GGA-PBEsol predicts that tetragonal Mg3Y (I4/mmm) has a resistivity at 300 K of 29 μΩ cm.
r²SCAN gives tetragonal NbRh2Cu (P4/mmm) a resistivity at 300 K of 12 μΩ cm.
GGA-PBEsol predicts that monoclinic TaWGe2Si2 (C2/m) has a resistivity at 300 K of 15 μΩ cm.
GGA-PBEsol gives trigonal Ta5ZrCN2 (P3m1) a resistivity at 300 K of 20 μΩ cm.
GGA-PBEsol gives trigonal Ti2TaRe3 (P3m1) a resistivity at 300 K of 12 μΩ cm.
GGA-PBEsol predicts that tetragonal LuY4 (I4/m) has a resistivity at 300 K of 41 μΩ cm.
r²SCAN predicts that hexagonal Ru7Ir (P-6m2) has a resistivity at 300 K of 8 μΩ cm.
GGA-PBEsol predicts that tetragonal HfNbAg (P4/nmm) has a resistivity at 300 K of 23 μΩ cm.
GGA-PBEsol predicts that tetragonal Sr2Si3Al5 (P-4m2) has a resistivity at 300 K of 28 μΩ cm.
r²SCAN gives rhombohedral ZrTi2N3 (R32) a resistivity at 300 K of 25 μΩ cm.
GGA-PBEsol gives trigonal Ti5NbC3N3 (P3m1) a resistivity at 300 K of 19 μΩ cm.
r²SCAN gives orthorhombic CuAl3 (Pmmn) a resistivity at 300 K of 5 μΩ cm.
GGA-PBEsol gives hexagonal Ti2RhC (P6_3/mmc) (lattice fixed to that of V2RhC) a resistivity at 300 K of 11 μΩ cm.
r²SCAN gives hexagonal TaCu2 (P6/mmm) a resistivity at 300 K of 12 μΩ cm.
GGA-PBEsol gives KSrTi2O6 (P4/mmm) a resistivity at 300 K of 55 μΩ cm.
GGA-PBEsol predicts that tetragonal Sr2IrAuC (P4/mmm) has a resistivity at 300 K of 15 μΩ cm.
GGA-PBEsol predicts that VP (P63/mmc) (started as wurtzite) (remark: doubtful: two programs disagree under PBEsol) has a resistivity at 300 K of 35 μΩ cm.
r²SCAN gives tetragonal SrAgGe3 (I4mm) a resistivity at 300 K of 30 μΩ cm.
r²SCAN predicts that trigonal TiMoCN (P31m) has a resistivity at 300 K of 104 μΩ cm.
r²SCAN gives trigonal MgYIr2Ga2 (P-3m1) a resistivity at 300 K of 22 μΩ cm.
GGA-PBEsol gives cubic Ca4Au (Pm-3m) a resistivity at 300 K of 19 μΩ cm.
r²SCAN gives cubic AuAg (Fd-3m) a resistivity at 300 K of 3 μΩ cm.
GGA-PBEsol predicts that VIr3 (Pm-3m) has a resistivity at 300 K of 11 μΩ cm.
GGA-PBEsol gives monoclinic ZrTaGe2Si2 (C2/m) a resistivity at 300 K of 28 μΩ cm.
r²SCAN predicts that WMoRu4Ir2 (Amm2) has a resistivity at 300 K of 16 μΩ cm.
GGA-PBEsol predicts that orthorhombic Mg2Cu2Al (Immm) (lattice fixed to that of Mg2Pd2Al) has a resistivity at 300 K of 8 μΩ cm.
r²SCAN gives tetragonal YAgIn5 (P4/mmm) a resistivity at 300 K of 20 μΩ cm.
GGA-PBEsol gives hexagonal NbTiSi (P-62m) (remark: doubtful) a resistivity at 300 K of 101 μΩ cm.
r²SCAN gives orthorhombic Sc2Ru3Al (Cmmm) a resistivity at 300 K of 15 μΩ cm.
r²SCAN gives tetragonal CaZrTiPt2 (I-4m2) a resistivity at 300 K of 23 μΩ cm.
GGA-PBEsol predicts that hexagonal Hf2CP (P6_3/mmc) has a resistivity at 300 K of 26 μΩ cm.
GGA-PBEsol gives tetragonal SrMg2Zn2 (I4/mmm) a resistivity at 300 K of 10 μΩ cm.